First-principles data

| compound | symmetry | case | functional | remark | result |
|---|---|---|---|---|---|
| Sc2Pd5Au5 | C2/m | - | DFT (r2SCAN) | - | lattice constant a 12.28 Å; lattice constant b 3.952 Å; lattice constant c 9.120 Å |
| Co₃Ni₂Cu₅ | P3m1, #156 | - | PET-OMat-S (machine-learned potential) | - | elastic constant C44 51.28 GPa; Poisson's ratio (Hill average) 0.325 |
| Ca₂ScMoO₆ | C2/m, #12 | N(O) defect (4-fold site), 16.7% N | DFT (LDA) | - | density of states within about 0.4 eV of the Fermi level 0.000 states/eV per atom; net spin moment of the cell 0.000 μB; largest spin moment on one atom 0.000 μB |
| Ti₂NbSn | P4/mmm, #123 | - | OFR2 | - | density of states within about 0.4 eV of the Fermi level 0.892 states/eV per atom |
| Ca₃Mg₄Y₂ | - | (0001) film, about 10 Å thick (on the ordered crystal's own axes), with Ba for the outermost Ca | DFT (r2SCAN) | - | density of states within about 0.2 eV of the Fermi level 1.096 states/eV per atom |
| FeCo3Pt | P21/m | (010) surface, 3.6 Å film | EAM (force field) | - | surface energy 2.43 J/m² |
| Ba₄AuAg₂ | C2/m, #12 | - | DFT (PBEsol) | - | density of states within about 0.2 eV of the Fermi level 0.715 states/eV per atom; shear modulus (Hill average) 10.20 GPa; Young's modulus (Hill average) 26.16 GPa; Poisson's ratio (Hill average) 0.282; longitudinal speed of sound in a polycrystal 2.398 km/s; transverse speed of sound in a polycrystal 1.321 km/s |
| Ca2RuGa3 | P63/mmc | - | DFT (PBEsol) | - | lowest optical phonon at the zone centre (negative if imaginary) 93.60 cm⁻¹ |
| NdCoSb₂ | P4/nmm, #129 | - | vdW-DF2 | doubtful: the cells may be in different spin or electronic states, so their differences needn't come from the stated change | magnetic moment 1.00 μB per atom |
| Au5Ga2Ge2 | C2/m | Si substituting for Ga, 1 in 6 | DFT (r2SCAN) | - | substitution energy 0.69 eV |
| BaSc₂Pt₂ | I4/mmm, #139 | V(Sc)⁰ defect, 25-atom cell | DFT (PBEsol) | - | density of states within about 0.4 eV of the Fermi level 0.711 states/eV per atom |
| Mg3Ir2PtIn3 | P-62m | - | DFT (PBEsol) | - | elastic constant C33 142.2 GPa; elastic constant C44 46.98 GPa; Poisson's ratio (Hill average) 0.326; longitudinal speed of sound in a polycrystal 4.138 km/s; transverse speed of sound in a polycrystal 2.102 km/s; elastic Debye temperature 270.5 K |